Computed values

gaseous GeCl3(NC4H8)⁻ (doublet, anion of: trichloro(pyrrolidino)germane) was studied in ωB97X-D3(BJ), where its Hirshfeld charge of the germanium atom equals 0.28 e, its minimum Hirshfeld atomic charge q(Cl) equals -0.34 e, its most positive Hirshfeld charge on a single Cl atom equals -0.29 e, its Hirshfeld charge on the pyrrolidino ligand equals -0.31 e, its Hirshfeld spin on Ge equals 0.45 and its lowest Hirshfeld spin population on a single Cl atom equals 0.09. Within LAK on r²SCAN geometries, an In atom (bonded to 6 O; 3.72 Å from the defect) at an O vacancy holding one H (charge +1; as H on metal; the missing O was bonded to 3 In and 1 Zn; nearest metals Zn at 2.1 Å, In at 2.1 Å, In at 2.6 Å, In at 2.8 Å and Ga at 3.0 Å) in glassy InGaZnO4 (remark: such values missed their lab check, which had only other elements; a learned potential made the glass; the structure isn't a minimum in HSE06) is found to have a C_Q(¹¹⁵In) of 214 MHz. An O atom (bonded to 2 In, 1 Ga and 1 Zn at 1.93 to 2.23 Å) in amorphous In-Ga-Zn-O (In:Ga:Zn = 2:1:1) (sample 3, generated by quenching, no defect introduced) was studied in LAK on r²SCAN geometries (remark: such values missed their lab check; a learned potential made the glass; the sign means little, as η is near 1), where its ¹⁷O quadrupole coupling constant (C_Q) equals -3.51 MHz. Within PBE0-D3(BJ)//ωB97X-D3(BJ), the gas-phase dissociative ionization e⁻ + ZrEtCl3 → ZrCl3 + C2H5⁺ + 2 e⁻ (remark: not checked against measurements) is found to have a thermodynamic threshold (T = 0 K) of 10.91 eV. the dissociation of adsorbed Mo(PF3)5 into adsorbed Mo(PF3)4 and PF3 on the Si-terminated Mo3Si(110) surface was studied in harmonic transition-state theory on RPBE//rev-vdW-DF2 (remark: a ligand is bound by another atom than usual), where its log₁₀ of the forward rate constant kf (s⁻¹) at 200 °C equals 12.4, its log₁₀ of the forward rate constant kf (s⁻¹) at 300 °C equals 12.4 and its log₁₀ of the forward rate constant kf (s⁻¹) at 400 °C equals 12.4. An O atom (neighbours Ga at 1.81 Å (which has 4 O), In at 2.11 Å (5 O), In at 2.24 Å (6 O)) in amorphous In-Ga-Zn-O (In:Ga:Zn = 1:3:2) (defect-free quenched configuration #4, spectral broadening 1 eV, measured ZnO peak used as the energy calibration standard) was studied in LAK with a full core hole on r²SCAN geometries (remark: such values missed their lab check; a learned potential made the glass), where its O K-edge XANES onset energy at σ = 0.25 Mb equals 531.28 eV, its centroid energy of the O K-edge absorption spectrum between 528 and 548 eV equals 538.17 eV, its O K-edge XANES peak energy (peak 1 of 4) equals 533.6 eV, its energy position of oxygen K-edge XANES peak 2 of 4 equals 536.8 eV, its position of the 3rd of 4 oxygen K-edge X-ray absorption peaks equals 539.3 eV and its position of the 4th of 4 absorption peaks at the O K edge equals 543.5 eV. Within DFT-r2SCAN, the P_Ge-H_i associate in zinc-blende SiGe (ordered alloy, q = 0) (remark: such values missed their lab check; one k-point can split like atoms by about 0.3 eV; the frozen core may make Si's shifts 10 to 20% too large) is found to have an initial-state chemical shift of the silicon 2p binding energy for one atom 0.8 Å from the centre of the defect, referenced to the perfect lattice of -0.30 eV, an initial-state Si 2p core-level binding-energy shift relative to the perfect crystal, averaged over 3 atoms 3.8 Å from the defect center of 0.37 eV and an initial-state Si 2p core-level binding-energy shift relative to the perfect crystal, averaged over 3 atoms 4.0 Å from the defect center of -0.09 eV. A Ge atom (bonded to 4 O at 1.74 to 1.75 Å; 4.4 Å into the amorphous GeO2 from the interface) in a stack of GeO2/Ge(001) (model 2) was studied in PBEsol ΔSCF on HSE06 geometries (remark: atoms' shifts narrowly missed their lab check; one small model of the interface; includes this model's interface dipole), where its ΔBE(Ge 2p) vs. the mean in the Ge interior equals 1.96 eV, its initial-state contribution to the Ge 2p core-level shift relative to the mean line inside the Ge equals 0.03 eV and its final-state contribution to the Ge 2p core-level shift relative to the mean line inside the germanium equals 1.93 eV. Within HSE06 + transition-state theory with a kT/h prefactor, a Si dangling bond (backed by two Si and one O) near the interface of HfSiO4 on Si(001) (0.6 Å into the Si from interface 2, the lower (001) face of Si against HfSiO4, total charge +1, reaction: Si-H + H on an anion → bare Si + H2) (remark: one path at one site in one model; the reactants have a lower arrangement; this method missed its lab check) is found to have a log10 of the zero-point-energy-corrected forward reaction frequency in Hz (s⁻¹) at 125 °C of 4.8 and a log10 of the zero-point-energy-corrected forward reaction frequency in Hz (s⁻¹) at 400 °C of 8.3. The reaction O-H* + HfCl4 → O-HfCl3* + HCl on Si(100)-(2×1), with one OH and one H on each dimer, and every OH on the same side of the row (1.18 nm² cell, gas at 10 Pa) was studied in transition-state theory on rev-vdW-DF2//r²SCAN+rVV10 (remark: this method missed its lab check on sticking probabilities), where its Arrhenius parameter Ea for the rate constant from the adsorbed state at 250 °C equals 0.50 eV, its log10[k(250 °C)/s⁻¹] for the adsorbed precursor state reacting equals 7.7, its log10 of the backward rate constant (s⁻¹) at 250 °C equals 11.4 and its log10 of the reaction probability at 250 °C equals -0.9. Pt(MeCp)Me3 adsorbed on TiN(111), with a full layer of O in the places of the next N (coverage 1.08 per nm², intact) was studied in r²SCAN+rVV10 (remark: an idealized termination; a bond of the surface opens), where its closest bonding distance of adsorbate Pt to surface Ti equals 2.78 Å, its closest bonding distance of adsorbate C to surface Ti equals 2.76 Å, its largest Δd(Pt-C) on adsorption equals -0.037 Å and its largest change in C-C bond length on adsorption equals 0.013 Å. Within scalar-relativistic r²SCAN, a single gas-phase pair of neutral N and Ar atoms (energetically most favorable electronic state identified) is found to have a HOMO energy at 1.4 Å of -4.61 eV, a HOMO energy at 1.5 Å of -4.67 eV, a HOMO energy at 1.6 Å of -4.75 eV, a HOMO energy at 1.8 Å of -4.96 eV, a HOMO energy at 2 Å of -6.08 eV and a HOMO energy at 2.2 Å of -7.10 eV. Within r²SCAN+rVV10, a gain peak (mostly the C-O stretch of CO bonded to Mo; the 2nd highest in wavenumber of 4 such) in the infrared difference spectrum (after less before, reacting groups only, field normal to the surface, 20 cm-1 line width) of the step Mo(CO)6 → Mo(CO)5* + CO on hydroxylated (101) face of α-cristobalite SiO2 with 4.9 OH nm⁻² present as single silanols (simulation cell of 1.6 nm²) (remark: not checked against measurements; the product may have lower forms) is found to have a per-cell gain in infrared absorption intensity, given as that of one equally tall line of 390 km/mol. Interstitial F in zinc-blende ZnS (space group F-43m) (in the lowest form on its migration path) was studied in DFT-r2SCAN (remark: not checked against measurements), where its relaxation volume for q = -1, EF at the VBM equals 7.0 Å3 and its Ω_rel for q = -1 with EF at the conduction-band minimum equals -2.4 Å3. Within r²SCAN+rVV10, the reaction Si-O + HCl → Si-Cl + H-O of one molecule with one Si-O bond in Si2N2O with an amorphous structure (at one 1.63 Å bond picked for a low transition state, with the attacked Si bonded to 3 O and 1 N, and the leaving O to 2 Si at an angle of 122° to the bond, before the molecule comes) (remark: a learned potential made the glass) is found to have a net charge on the attacked Si by Bader partitioning of 3.19 e and a QTAIM charge of the leaving O atom of -1.63 e. Within r²SCAN ΔSCF on r²SCAN+rVV10 geometries, a surface Co atom (bonded to 7 Si, and to As of the adsorbate; 0.4 Å below the adsorbate-free surface's top heavy atom) beside intact adsorbed AsH3 on (111)-oriented CoSi2 with a bare surface ending in the atomic planes Si, Co, Si (coverage = 0.91/nm2) (remark: its lab check passed, but had no case like this) is found to have a Co 2p3/2 CLS relative to the substrate component of -0.07 eV, an initial-state Co 2p3/2 chemical shift referenced to the substrate signal of 0.09 eV and a final-state contribution to the Co 2p3/2 core-level shift relative to the substrate peak of -0.16 eV. the reaction TaBr5* → TaBr4* + Br* on N-terminated ε-TaN(10-11) was studied in harmonic transition-state theory on rev-vdW-DF2 (remark: this method missed its lab check on barriers; it probably has a faster way to split; a reactant or product has no intact minimum), where its log10 of the site-normalized backward rate constant in s⁻¹ at unit coverages, 300 °C equals -4.9. Within DFT-r2SCAN, Si in place of Al at the Σ = 7 (321) symmetric tilt grain boundary (tilt axis [-111]) in CsCl-type RuAl (Γ = 1/1.00 atoms/nm²) (remark: not checked against measurements; the host has moments that may be an artifact) is found to have a Rice-Wang embrittlement energy per solute atom, signed negative for embrittlers and positive for cohesion enhancers, solute at its lowest-energy site on either fracture surface of 0.17 eV, a change in work of separation per unit area (solute at its most stable site on either fracture surface) of 0.03 J m⁻² and a free surface segregation energy E_seg (bulk RuAl substitutional reference, solute in its lowest-energy site on either fracture surface, exothermic negative) of -0.07 eV. Within LAK on r²SCAN geometries, an O atom (bonded to 2 In and 1 Ga; 2.62 Å from the defect) at an O vacancy holding two H (charge +2; as one H on metal and a hydroxyl; the missing O was bonded to 3 In; nearest metals In at 2.1 Å, In at 2.5 Å, Zn at 2.8 Å, In at 2.9 Å and Zn at 3.4 Å) in amorphous In-Ga-Zn oxide (In:Ga:Zn = 4:2:3) (remark: such values missed their lab check; a learned potential made the glass) is found to have a ¹⁷O quadrupole coupling constant (C_Q) of 5.23 MHz. The reaction [C4H9O3P]H* + Ru(EtCp)2 → [C4H9O3P]Ru(EtCp)* + EtCpH (Ru(EtCp)2 = bis(ethylcyclopentadienyl)ruthenium) at a full inhibitor layer of butylphosphonic acid (bound by BuPO3H2 → PC4H10O3* + ½ H2; 5.4 per nm²), less one molecule per cell, on Cu (111), bare (supercell area of 1.48 nm²) was studied in r²SCAN+rVV10 (remark: not checked against measurements; the reference layer relaxed to a lower form), where its energy of the adsorbed products relative to the separated reactants equals 1.78 eV and its reaction energy to the fully separated products, referenced to the separated reactants equals 2.82 eV. Within r²SCAN+rVV10//rev-vdW-DF2, the reaction IrO(EtCp)* → IrO* + (EtCp)* on Ir(111) (remark: this method puts whole depositions too far uphill) is found to have a ΔEr (each adsorbed species calculated separately) of -0.67 eV. Within RPBE//rev-vdW-DF2, the elementary step cyclo[CH2CH2CH2CH2CH2]* → cyclo[CH2CH2CH2CH2CH]* + H* over Si-terminated PtSi(011) (lattice parameters b < a < c) (remark: the reactant is unbound in this method, so this means little) is found to have a transition-state energy relative to the adsorbed reactant of 1.32 eV. Within a collision-limit estimate on r²SCAN-D4//PBE0-D3(BJ), the gas-phase reaction CoCp(CO)(thf) → CoCp(thf) + CO (thf: tetrahydrofuran) (remark: not checked against measurements; the functionals disagree widely; a ground state's spin is unsure) is found to have a log10 k∞ (s⁻¹), upper bound, 200 °C of -1.7, a log10 k∞ (s⁻¹), upper bound, 300 °C of 1.8 and a log10 k∞ (s⁻¹), upper bound, 400 °C of 4.2. Within DFT-r2SCAN, vacant O site in amorphous In–Ga–Zn oxide (In:Ga:Zn = 3:1:2) (site average) (remark: a learned potential made the glass; probably too shallow; leaves out levels buried in the valence band, so may be too shallow; some of its traps are shallow in r2SCAN, and may ionise in a larger cell) is found to have a filled Kohn-Sham defect level relative to the conduction band minimum, charge 0 of -0.46 eV.